First-principles data

We ran r2SCAN+U and HSE06 on orthorhombic MnFeO(BO$_3$) (space group Pnma, #62) and found that its frequency ω of the strongest infrared-active mode is 1158 cm⁻¹, its integrated intensity of the strongest infrared absorption band is 1575 km/mol, its combined IR intensity of all vibrational modes is 6122 km/mol and its frequency of the highest polar LO mode is 1401 cm⁻¹.

We ran r2SCAN+U and HSE06 on triclinic Lu$_2$Co(SO$_4$)$_2$(TeO$_3$)$_2$ (space group P$\bar{1}$, #2) and found that its frequency ω of the strongest infrared-active mode is 1147 cm⁻¹, its integrated intensity of the strongest infrared absorption band is 2313 km/mol, its combined IR intensity of all vibrational modes is 14794 km/mol and its frequency of the highest polar LO mode is 1216 cm⁻¹.